| Formula | Symmetry | Case | Theory | Remark | Result |
|---|---|---|---|---|---|
| orthorhombic NiMn6Pd | Pmm2 | - | PBEsol+DMFT | - | calculated E_gap 0.00 eV |
| tetragonal Ti2Ru3Ni2Al3 | P4mm | - | r2SCAN | - | formation energy per atom -0.74 eV atom⁻¹ |
| NaLiAl2Se4 | I-4 | - | PBEsol | - | m_h* (harmonic average over directions) 0.614 mₑ; G_VRH 11.53 GPa; Hill Young's modulus E_H 31.08 GPa; ω_max(Γ) of the simulation cell 372.8 1/cm; Poisson's ratio (Hill) 0.347; longitudinal sound velocity v_l (polycrystalline) 3.829 km/s |
| PdSnS | P213 | (001) surface, 9.2 Å film | SCAN+rVV10 | - | calculated E_gap 0.46 eV |
| trigonal TaWN (10-10) surface | P31m | 18.0 Å thick film | MACE-MPA-0 (machine-learned potential) | - | surface energy per unit area 2.26 J m⁻² |
| V2OF4 | C2/c | - | PBEsol | - | net spin moment 0.57 Bohr magnetons per atom |
| orthorhombic molybdenum disilicide (001) surface | Pnma | 16.7 Å thick film | TASK | - | DOS near E_F (about ±0.2 eV) 0.135 states/eV per atom |
| monoclinic Hg6SSe5 | C2 | Sb_Se center (site 2 of 3), site fraction 1/15 | r²SCAN+D3(BJ) | - | net spin magnetic moment per cell 1 Bohr magnetons; largest single-site spin moment (m_max) 0.286 Bohr magnetons |
| monoclinic Mg2ZnCdS4 | Cm | - | vdW-DF-C09 | doubtful: it includes the strain energy of another functional's geometry | energy of mixing ΔE_mix (reference states: MgCdS2 and MgZnS2, both in space group Cm) 0.915 meV/atom |
| tetragonal TiIrRhIn | I-4m2 | Sn_In center, site fraction 1/8 | SCAN+rVV10 | - | DOS near E_F (about ±0.4 eV) 0.320 states/eV per atom |
| tetragonal Cu3AsSe4 | I-42m | Ru_Cu center (site 2 of 2), site fraction 1/12 | r²SCAN+SOC | - | DOS near E_F (about ±0.4 eV) 0.384 states/eV per atom |
| triclinic copper niobate | P-1 | - | r²SCAN+D3(BJ) | not the ground state; doubtful: it includes the strain energy of another functional's geometry | formation energy per atom -2.37 eV atom⁻¹ |
| tetragonal BaRuIrAs2 (100) surface | I-4m2 | 4.1 Å thick film | r²SCAN+SOC | - | DOS near E_F (about ±0.2 eV) 0.484 states/eV per atom |
| orthorhombic Ti2V2GaS8 | Imm2 | - | PBEsol | - | DOS near E_F (about ±0.4 eV) 0.516 states/eV per atom; spin polarisation of the electronic states near the Fermi level -1.23 %; largest single-site spin moment (m_max) 0.325 Bohr magnetons |
| hexagonal Ca5Bi3 | P6_3/mcm | Cd_Bi center, site fraction 1/12 | PBEsol | - | substitutional energy 1.86 eV |
| purple plague (AuAl2) | - | Mg_Al center, site fraction 1/32 | PBEsol | doubtful | DOS near E_F (about ±0.4 eV) 0.344 states/eV per atom |
| tetragonal ZrMoAl6 | P4/mmm | - | r2SCAN | - | DOS near E_F (about ±0.4 eV) 0.327 states/eV per atom |
| tetragonal Ti3IrCo2 | P4/mmm | - | PBEsol | without LO-TO splitting | maximum zone-center phonon frequency (no LO-TO splitting) 294 1/cm |
| tetradymite-type Sb2SeTe2 | - | Si_Sb center, site fraction 1/14 | r²SCAN+D3(BJ) | - | substitutional energy 0.95 eV |
| rhombohedral Ta2Mo3 | R-3m | Va_Ta^0 center, 35-atom supercell | r2SCAN | doubtful: the result may have an error that comes from the set-up or the analysis | average nearest-neighbor outward relaxation at the defect site -0.023 Å |
| trigonal TiNb3S8 | P-3m1 | - | rev-vdW-DF2 | - | mean atomic volume 18.9 Å3/atom |
| KCuHfS3 | Cmcm | neutral Cu vacancy, 36-atom cell, from the pure elements | r²SCAN+rVV10 | - | E_form 1.17 eV |
| orthorhombic TiPdSi (110) surface | Pnma | 8.0 Å thick film | r²SCAN+D3(BJ) | - | vacuum work function 4.06 eV |
| TiV4Mo3 | P4/mmm | neutral Ti vacancy, 32-atom cell, from the pure elements | PET-OMAD-S (machine-learned potential) | - | E_form 2.77 eV |